Formula & Case & Method & Remark & min E$_{seg}$ vs. substitutional solute in bulk TiSi$_{2}$ (E$_{seg}$ < 0: segregation favored) [eV] \\
\hline
S_Ti at the (113) twin boundary in C54 TiSi$_{2}$ & area per solute 0.72 nm², axis convention a < b < c & GGA-PBEsol & not checked against measurements; the solute relaxes over 1 Å off that site & -2.24 \\